Q: What does HSE12s give for corundum-type V2O3 (R-3c)?
A: The largest local magnetic moment (spin contribution) is 1.682 Bohr magnetons.
As measured, V2O3 (R-3c) has an ordered moment of 1.2 μB (for V).